{"formula": "baddeleyite-type hafnia(010) surface", "case": "10.3 Å thick", "xc": "r2SCAN", "avg. NN distance r_NN [Å]": 2.019, "film thickness (nucleus to nucleus) [Å]": 9.306, "shortest interatomic distance d_min [Å]": 1.904}
{"formula": "Li2Zn", "sg": "R3m", "xc": "PET-OMat-S (machine-learned potential)", "mean atomic volume [Å³ per atom]": 16.6}
{"formula": "TiTaSi4(010) surface", "sg": "Amm2, #38", "case": "7.1 Å thick", "xc": "PBE", "workfunction [eV]": 4.76}
{"formula": "Mo3W3CoIr", "sg": "R3", "xc": "SCAN", "remark": "doubtful: it includes the strain energy of another functional's geometry", "formation energy per atom [eV atom⁻¹]": 0.03}
{"formula": "SiGeO4(100) surface", "sg": "P-42_1m, #113", "case": "6.5 Å thick", "xc": "PBE", "E_surf [J m-2]": 0.84}
{"formula": "BiSbSTe2", "sg": "C2/m", "case": "sheet, 2 layers", "xc": "PBE+D3(BJ)", "cleaving energy [J m-2]": 0.43}
{"formula": "lead telluride(110) surface", "sg": "Fm-3m, #225", "case": "13.5 Å thick", "xc": "r2SCAN+rVV10", "E_surf [J m-2]": 0.44}
{"formula": "wurtzite aluminum arsenide(11-20) surface", "case": "8.1 Å thick", "expt.": "AlAs (F-43m): ionisation energy = 6 eV", "xc": "HSE06", "VBM depth below vacuum [eV]": 5.97}
{"formula": "TiTaNbC3", "sg": "P3m1, #156", "xc": "r2SCAN", "near-Fermi-level density of states (DOS, window half-width ≈ 0.4 eV) [states/eV per atom]": 0.307}
{"formula": "SnSSe", "sg": "P-3m1, #164", "case": "tantalum on the tin site (TaSn), 12.5% Ta-doped, at a (0001) biaxial strain of -0.8% (ordered structure's axes)", "xc": "LDA", "remark": "doubtful", "total spin magnetic moment of the cell [μB]": 0.000, "largest atomic spin magnetic moment [μB]": 0.000}
{"formula": "CsKF2(110) surface", "sg": "P4/mmm, #123", "case": "5.8 Å thick", "xc": "PBE+D3", "VBM depth below vacuum [eV]": 4.84}
{"formula": "Ti4CN3", "sg": "P4/mmm, #123", "case": "oxygen on the nitrogen site (ON) (site 2 of 2), 1 in every 12 substituted", "xc": "PBE", "near-Fermi-level density of states (DOS, window half-width ≈ 0.4 eV) [states/eV per atom]": 0.367}
{"formula": "Hf2ZrTiO8", "sg": "P-4m2, #115", "xc": "HSEsol", "theoretical max. energy gap near E_F [eV]": 3.696, "theoretical ε(lowest unoccupied) − ε(highest occupied) [eV]": 3.696}
{"formula": "Ag3Cu3Sn2", "sg": "Pmm2, #25", "case": "indium on the tin site (InSn) (site 1 of 2), 12.5% In-doped", "xc": "PBE+D3(BJ)", "near-Fermi-level density of states (DOS, window half-width ≈ 0.4 eV) [states/eV per atom]": 0.264}
{"formula": "HfNbTiGeO8", "sg": "P222, #16", "xc": "rev-vdW-DF2", "remark": "doubtful: a missing or small moment may come from starting with too little spin, or none", "near-Fermi-level density of states (DOS, window half-width ≈ 0.4 eV) [states/eV per atom]": 0.302, "near-E_F spin polarization [%]": 34.50, "largest atomic spin magnetic moment [μB]": 0.420}
{"formula": "CoCuAl(110) surface", "sg": "F-43m, #216", "case": "3.9 Å thick", "xc": "PBE", "near-Fermi-level density of states (DOS, window half-width ≈ 0.2 eV) [states/eV per atom]": 0.959, "near-E_F spin polarization [%]": -46.75, "largest atomic spin magnetic moment [μB]": 1.090}
{"formula": "Mg6TeSeO12", "sg": "R-3, #148", "xc": "PBEsol", "bulk modulus K [GPa]": 132}
{"formula": "Ga2TeSe", "sg": "P-6m2, #187", "xc": "PBE+D3(BJ)", "modulus of rigidity (Hill average) [GPa]": 18.84, "aggregate Young's modulus Y (VRH) [GPa]": 46.41, "stiffness matrix element C11 [GPa]": 81.05, "stiffness matrix element C12 [GPa]": 21.89, "stiffness matrix element C13 [GPa]": 11.46, "stiffness matrix element C33 [GPa]": 34.11}
{"formula": "ZrTi3O8", "sg": "Immm", "xc": "GFN1-xTB (tight binding)", "mean atomic volume [Å³ per atom]": 9.8}
{"formula": "epsilon-indium monoselenide", "case": "2D sheet, 3L", "xc": "PBE+D3(BJ)", "avg. NN distance r_NN [Å]": 2.656, "vertical height h between the lowest and highest atoms [Å]": 21.97, "mean spacing of neighbouring layers [Å]": 8.302}
{"formula": "alpha-B", "sg": "R-3m", "case": "(0001) surface, 12.5 Å film", "expt.": "B (phase not stated): work function = 4.5 eV (photoelectric)", "xc": "PBE", "workfunction [eV]": 4.76}
{"formula": "IrPt3Ag4", "sg": "P-6m2, #187", "xc": "PET-OMat-S (machine-learned potential)", "mean atomic volume [Å³ per atom]": 16.3}
{"formula": "BaTeO4", "sg": "I41/a", "xc": "PBE", "remark": "doubtful", "directionally averaged hole effective mass (harmonic mean) [m_e]": 7.286}
{"formula": "Cd4Se3Te", "sg": "Pmm2, #25", "case": "aluminum on the cadmium site (AlCd) (next to 4 Se), 25% Al-doped", "xc": "PBEsol", "remark": "doubtful: the cells may be in different spin or electronic states, so their differences needn't come from the stated change", "theoretical max. energy gap near E_F [eV]": 0.301}